We ran DFT (LDA) on Mn₂Fe₇ (space group P3̄1m, trigonal) (remark: not the ground state; doubtful) and found that its electronic DOS in a window of about ±0.2 eV centered on the Fermi energy is 1.659 states/eV per atom. We ran rSCAN on YGaH₆ (space group R3̄m, rhombohedral) and found that its electronic DOS in a window of about ±0.2 eV centered on the Fermi energy is 0.068 states/eV per atom. We ran DFT-r2SCAN on PdGe (space group P4/nmm, tetragonal) and found that its electronic DOS in a window of about ±0.2 eV centered on the Fermi energy is 0.220 states/eV per atom, its mean Fermi velocity ⟨vF⟩ is 8.327 10⁵ m/s, its intraband plasma frequency ωp (isotropic average) is 5.498 eV, its Drude ħω_p (ab-plane component) is 5.187 eV, its ħω_p,c is 6.073 eV and its orientation-averaged ρλ product is 16.68 10⁻¹⁶ Ω m². When InB₃P₂As₂ (space group Cm, monoclinic) is calculated with PET-OMAD-S (machine-learned potential), the Debye temperature ΘD from the average sound velocity is 517.5 K. We ran rVV10 on Au₂AsPSe₈ (space group P1, triclinic) and found that its cell parameter a is 6.001 Å, its b lattice parameter is 7.396 Å, its c-axis lattice parameter is 8.130 Å, its D_calc is 5.403 g cm⁻³ and its average distance from each atom to its closest neighbor is 2.362 Å. We ran MACE-MPA-0 (machine-learned potential) on CsRbLi₂Sn₂S₄ (space group Cm, monoclinic) and found that its bulk elastic modulus is 14 GPa. We ran AFQMC on CsSbSTe (space group R3m, rhombohedral) and found that its cohesive energy of the solid is 2.925 eV/atom. When CdAl4P4Te (space group R3m) is calculated with DFT-PBEsol, the bulk elastic modulus is 75 GPa. We ran DFT-r2SCAN on Ca2SiGeO6 (space group Pmc21) and found that its E_form is -2.81 eV/atom. We ran HSE06+BSE on CsCaCO₃F (space group P6̄m2, hexagonal) (fixed CsPbCO₃F cell) and found that its lowest direct exciton binding energy is 1.707 eV and its n at 589 nm including e–h interaction is 1.691. We ran PET-MAD-S 1.6 (machine-learned potential) on InB₃As₂SbP (space group Pm, monoclinic) and found that its Voigt–Reuss–Hill shear modulus is 38.92 GPa, its polycrystalline Young's modulus (Hill) is 99.41 GPa, its Poisson's ratio (Voigt–Reuss–Hill average) is 0.277, its polycrystalline longitudinal elastic wave velocity vl is 5.065 km/s, its vt (polycrystal) is 2.812 km/s and its Debye temperature ΘD from the average sound velocity is 349.6 K. We ran DFT-PBEsol on Ca₂PdAgP₂ (space group P6̄m2, hexagonal) (remark: without LO-TO splitting) and found that its top zone-centre optical mode is 321 cm^-1. When Mg₂Zn₃STe₄ (space group R3m, rhombohedral) ((112̄0) biaxial strain, ε = +0.5%) is calculated with CAM-B3LYP, the calculated min. direct gap is 4.534 eV. We ran DFT-PBEsol on In2Te3 (space group P21/m) (remark: without LO-TO splitting) and found that its top zone-centre optical mode is 190 cm^-1. We ran rev-vdW-DF2 on PSeBr (space group R3m, rhombohedral) and found that its C13 is 10.58 GPa, its C33 is 36.56 GPa, its C44 is 6.96 GPa and its Poisson's ratio (Voigt–Reuss–Hill average) is 0.285. When MgCd₂Zn₂S₅ (space group R3m, rhombohedral) is calculated with r2SCAN0, the calculated min. direct gap is 3.695 eV.